Calculated properties

Task: estimate the ωB97X-D3(BJ) result for the bimolecular gas-phase exchange Ni(C2H5)Cl + Zn(C2H5)2 → Ni(C2H5)2 + Zn(C2H5)Cl.
Answer: Ni-Cl distance (reacting bond in the first reactant) 2.06 Å, Ni-Cl Mayer bond order (reacting bond in the first reactant) 0.93, Hirshfeld charge on the Ni in the first reactant 0.14 e, Zn-C distance (reacting bond in the second reactant) 1.96 Å, Zn-C Mayer bond order (reacting bond in the second reactant) 0.97 and Hirshfeld charge on the Zn in the second reactant 0.48 e

Q: What does ωB97X-D3(BJ) give for the product complex (PC) for NiCl2 + HI → NiClI + HCl (protolysis, gas phase) (spin triplet)?
A: The Ni-Cl distance (bond that the reaction breaks) is 2.42 Å, the Ni-Cl Mayer bond order (bond that the reaction breaks) is 0.39, the H-I distance (bond that the reaction breaks) is 4.71 Å, the H-I Mayer bond order (bond that the reaction breaks) is 0.00, the Ni-I distance (bond that the reaction forms) is 2.41 Å and the Ni-I Mayer bond order (bond that the reaction forms) is 1.19.